1. dititanium nitride in Cmcm, (0 0 1) slab: GGA-PBEsol surface formation energy 2.12 J m⁻²
2. Co-Ni compound Co8Ni3 in C2/m, (1 1 2) slab: r²SCAN surface formation energy 2.51 J m⁻²
3. calcium aluminum nitride Ca3AlN3 in P2_1/c, (0 0 1) slab: r2SCAN+rVV10 surface formation energy 1.24 J m⁻²
4. Co4InGe6 in I-42m, (112) surface, no spin: r²SCAN surface formation energy 1.14 J m⁻²
5. La2Zn5Al in Amm2, (001) surface: r2SCAN+rVV10 surface formation energy 1.23 J m⁻²
6. Bi15SbO24 in P1, (1 0 -1) slab: r²SCAN surface formation energy 0.21 J m⁻²
7. ThPt2Ge2 in P4/nmm, (112) surface: r²SCAN surface formation energy 1.15 J m⁻²
8. Tl4PbTe3 in I4/mcm, (101) surface: r²SCAN surface formation energy 0.19 J m⁻²
9. AgMgGaTe3 in I-42d, (103) surface: r2SCAN+rVV10 surface formation energy 0.46 J m⁻²
10. Li-Mg-Ag compound LiMgAg3 in P4/mmm, (0 0 1) slab: r²SCAN surface formation energy 0.82 J m⁻²
11. strontium bismuth oxide SrBiO3 in P2_1/c, (1 1 1) slab: r2SCAN+rVV10 (remark: perhaps lowered by a distortion) surface formation energy 0.87 J m⁻²
12. magnesium zirconium oxide Mg2Zr5O12 in P1, (2 -1 0) slab: r²SCAN surface formation energy 1.11 J m⁻²